Simulation summary

ordered Ga0.5Al0.5As0.5Sb0.5 in Pmm2, at a pressure of 3 GPa by GAM -> calculated smallest direct gap 0.440 eV
Sr2Ta2O7 in Cmcm by evGW0@r2SCAN -> calculated smallest direct gap 5.042 eV; vs expt.: band gap = 4.5 eV